Computed values

gas-phase dissociative electron attachment e⁻ + ZnEt(NH2) → ZnEt + NH2⁻ | CCSD(T)//ωB97X-D3(BJ) (remark: not checked against measurements) | thermodynamic threshold energy at 0 K 2.96 eV
gas-phase ion-pair formation e⁻ + GeMeBr → GeBr⁺ + CH3⁻ + e⁻ | r2SCAN-D4//ωB97X-D3(BJ) (remark: not checked against measurements) | thermodynamic threshold energy at 0 K 10.01 eV
gas-phase electron-impact dissociative ionization e + IrH(PF$_{3}$) → Ir(PF$_{3}$)⁺ + H + 2e | ωB97M-V//ωB97X-D3(BJ) (remark: not checked against measurements; unsure, as CCSD(T) disagrees; includes a large, rough spin-orbit shift) | thermodynamic threshold energy at 0 K 10.84 eV
ion-pair production in the gas phase (e + WS$_{3}$ → WS$_{2}$⁺ + S⁻ + e) | r2SCAN-D4//ωB97X-D3(BJ) (remark: not checked against measurements) | thermodynamic threshold energy at 0 K 10.81 eV
gas-phase electron-impact dissociative ionization e + TiHF$_{3}$ → TiF$_{3}$⁺ + H + 2e | r2SCAN-D4//ωB97X-D3(BJ) (remark: not checked against measurements) | thermodynamic threshold energy at 0 K 11.57 eV
the gas-phase ion-pair formation e⁻ + Hf(SiMe3)Cl3 → Hf(SiMe3)Cl2⁺ (rearranged) + Cl⁻ + e⁻ | PBE0-D3(BJ)//ωB97X-D3(BJ) (remark: not checked against measurements) | thermodynamic threshold energy at 0 K 8.03 eV
gas-phase electron-impact dissociative ionization e + MoOBr → MoO⁺ + Br + 2e | CCSD(T)//ωB97X-D3(BJ) (remark: not checked against measurements; some of this molecule's thresholds have a large triples correction; a ground state's spin is unsure) | thermodynamic threshold energy at 0 K 11.54 eV
gas-phase electron-impact dissociative ionization e + SnFCl$_{3}$ → SnCl$_{3}$⁺ + F + 2e | r2SCAN-D4//ωB97X-D3(BJ) (remark: not checked against measurements) | thermodynamic threshold energy at 0 K 13.30 eV
gas-phase dissociative electron attachment e⁻ + Ir(allyl)2 → Ir(allyl) + allyl⁻ | r2SCAN-D4//ωB97X-D3(BJ) (remark: not checked against measurements) | thermodynamic threshold energy at 0 K 3.29 eV
the gas-phase dissociative electron attachment e⁻ + BCl(OH)2 → BCl(OH) + OH⁻ | ωB97M-V//ωB97X-D3(BJ) (remark: not checked against measurements) | thermodynamic threshold energy at 0 K 4.64 eV
the gas-phase ion-pair formation e⁻ + GeH3(OSiMe3) → GeH3⁻ + OSiMe3⁺ (rearranged) + e⁻ | ωB97M-V//ωB97X-D3(BJ) (remark: not checked against measurements) | thermodynamic threshold energy at 0 K 8.70 eV
dissociative attachment of a free electron to MgBr(NH$_{2}$) (gas phase, products Mg(NH$_{2}$)⁻ and Br) | B2GP-PLYP-D3(BJ)//ωB97X-D3(BJ) (remark: not checked against measurements) | thermodynamic threshold energy at 0 K 3.23 eV
gas-phase dissociative ionization e⁻ + HfEt(NMe2) → Hf(NMe2) + C2H5⁺ + 2 e⁻ | ωB97M-V//ωB97X-D3(BJ) (remark: not checked against measurements; the spin-orbit correction may lower a closed shell slightly too much) | thermodynamic threshold energy at 0 K 10.77 eV
gas-phase dissociative ionization e⁻ + MoCpF → MoCp⁺ + F + 2 e⁻ | r2SCAN-D4//ωB97X-D3(BJ) (remark: not checked against measurements) | thermodynamic threshold energy at 0 K 12.41 eV
gas-phase dissociative electron attachment e⁻ + ZnCl(iPr-amd) → ZnCl + iPr-amd⁻, iPr-amd: N,N'-diisopropylacetamidinato | ωB97M-V//ωB97X-D3(BJ) (remark: not checked against measurements) | thermodynamic threshold energy at 0 K 1.90 eV
the gas-phase dissociative electron attachment e⁻ + TiFCl → TiF + Cl⁻ | r2SCAN-D4//ωB97X-D3(BJ) (remark: not checked against measurements) | thermodynamic threshold energy at 0 K 1.41 eV